Calculated properties

DFT-r2SCAN run on Mg7Be15In2Te24 (No. 1) finished: magnetic moment = 0.00 μB per atom
DFT-r2SCAN run on ordered AlAs0.5P0.5 (No. 26) finished: magnetic moment = 0.00 μB per atom
DFT-r2SCAN run on CsLaCu4As4 (No. 123) finished: magnetic moment = 0.00 μB per atom
DFT-r2SCAN run on BaW4N6 (No. 25) finished: magnetic moment = 0.00 μB per atom
DFT-r2SCAN run on Lu2CrO6 (No. 19) finished: magnetic moment = 0.00 μB per atom
DFT-r2SCAN run on Ru2AlSi (No. 123) finished: magnetic moment = 0.00 μB per atom
DFT-HSE06 run on ScBO3 (No. 15) finished: magnetic moment = 0.00 μB per atom
r2SCAN+rVV10 run on ordered Hg0.2Cd0.8Se (No. 156) finished: magnetic moment = 0.00 μB per atom
r2SCAN+rVV10 run on CdS2 (P-421m) finished: magnetic moment = 0.00 μB per atom
DFT-r2SCAN run on YZn2 (No. 74) finished: magnetic moment = 0.00 μB per atom
r2SCAN+rVV10 run on TlInTeO6 (No. 102) finished: magnetic moment = 0.00 μB per atom
DFT-r2SCAN run on Si2ON2 (No. 44) finished: magnetic moment = 0.00 μB per atom
DFT-r2SCAN run on Cu2CdSnSeS3 (No. 8) finished: magnetic moment = 0.00 μB per atom
DFT-HSE06 run on Mg2SnSiP4 (No. 82) finished: magnetic moment = 0.00 μB per atom
DFT-HSE06 run on Lu3As5O12 (No. 146) finished: magnetic moment = 0.00 μB per atom
DFT-r2SCAN run on Ba2Mg2Zn2B3As4N3 (No. 150) finished: magnetic moment = 0.00 μB per atom
DFT-r2SCAN run on CsSc8ThGe2N6 (No. 59) finished: magnetic moment = 0.00 μB per atom
r2SCAN+rVV10 run on NaMg2InTe4 (Pmn21) finished: magnetic moment = 0.00 μB per atom
r2SCAN+rVV10 run on CsInSn3Se2S6 (P-3m1) finished: magnetic moment = 0.00 μB per atom
DFT-r2SCAN run on CsLaRu4As4 (No. 99) (remark: the magnetic order is undecided) finished: magnetic moment = 0.00 μB per atom
DFT-r2SCAN run on LiMg9Zr10N20 (I-4) finished: magnetic moment = 0.00 μB per atom
DFT-r2SCAN run on Bi4Rh6O19 (No. 1) finished: magnetic moment = 0.00 μB per atom
DFT-r2SCAN run on Cu2PoO4 (I41/a) finished: magnetic moment = 0.00 μB per atom
r2SCAN+U run on LiSr2CuGa2Te2O12 (P-1) finished: magnetic moment = 0.00 μB per atom
r2SCAN+rVV10 run on Ba2CaBiO6 (No. 225) finished: magnetic moment = 0.10 μB per atom
DFT-r2SCAN run on ScNbFeAl3 (No. 166) finished: magnetic moment = 0.32 μB per atom
DFT-r2SCAN run on Th7N8 (No. 225) finished: magnetic moment = 0.00 μB per atom
DFT-r2SCAN run on Nb2InB3 (No. 65) finished: magnetic moment = 0.00 μB per atom
DFT-PBEsol run on V11Se16 (No. 2) (remark: the magnetic order is undecided) finished: magnetic moment = 0.05 μB per atom
DFT-r2SCAN run on AgNb2Se4 (Cmcm) (remark: the magnetic order is undecided) finished: magnetic moment = 0.00 μB per atom
DFT-r2SCAN run on Li2Co5O10 (C2/m) finished: magnetic moment = 0.00 μB per atom
DFT-r2SCAN run on AlCr3O6 (No. 146) finished: magnetic moment = 0.30 μB per atom